Pt substituting for Sc in zircon-type ScVO4 [I41/amd] (1 in 6) was studied in HSE06, where its energy of substitution equals 11.1 eV. Within r2SCAN, Al substituting for Ni (site 1 of 3) in Ni3Bi2Se2 [C2/m] (1 in 12) is found to have an energy of substitution of 0.5 eV. Within r2SCAN, the Cd_{Ga} defect in NbPt₉Ga₂ [P4/mmm] (1 in 4) is found to have an energy of substitution of 0.7 eV. The As_{Ge} defect (site 2 of 2) in ordered V₃Sn₀.₂₅Ge₀.₇₅ [Pmmm] (1 in 6) was studied in HSE06, where its energy of substitution equals -0.8 eV. Within HSE06+D3(BJ), the Pb_{Bi} defect (site 1 of 2) in Bi₂InSb₃Te₉ [P3m1] (1 in 6) (remark: doubtful: it includes the strain energy of another functional's geometry) is found to have an energy of substitution of 0.1 eV. Within HSE06+D3(BJ), the Cr_{Sb} defect in tellurantimony (antimony(III) telluride) (1 in 14) is found to have an energy of substitution of -1.1 eV. The N_{F} defect in Sr₅Pb₃F [Fmmm] (1 in 4) was studied in HSE06, where its energy of substitution equals 6.4 eV. Within HSE06, Pt substituting for Ag in PdAg3 [P63/mmc] (1 in 18) is found to have an energy of substitution of 0.2 eV. Ti substituting for Au in NbAu2 [P6/mmm] (1 in 18) was studied in HSE06 (remark: doubtful), where its energy of substitution equals 0.5 eV. Within LDA, I substituting for Te in W3MoSe6Te2 [Cm] (1 in 4) (remark: doubtful: it includes the strain energy of another functional's geometry) is found to have an energy of substitution of 0.6 eV. The W_{Ta} defect in Ta₂RuCo₅ [Cmmm] (1 in 8) was studied in OFR2 (remark: doubtful: it includes the strain energy of another functional's geometry), where its energy of substitution equals 0.6 eV. The Nb_{V} defect (site 2 of 2) in V₂WMoSi₈ [P2/m] (1 in 4) was studied in r2SCAN, where its energy of substitution equals 0.1 eV. Within rev-vdW-DF2, the Br_{S} defect (site 1 of 4) in ZrTeS₄ [Pmn2₁] (1 in 16) is found to have an energy of substitution of 0.3 eV. Within r2SCAN, the Cl_{Te} defect in Ag₂HgGeS₃Te [Cm] (1 in 4) is found to have an energy of substitution of -0.2 eV. The Br_{F} defect in SrCuSF [P4/nmm] (1 in 8) was studied in r2SCAN+D3(BJ)-ATM, where its energy of substitution equals 4.9 eV. Within LDA, the B_{Al} defect in YAP (yttrium orthoaluminate) (1 in 8) (remark: doubtful: it includes the strain energy of another functional's geometry) is found to have an energy of substitution of 3.8 eV.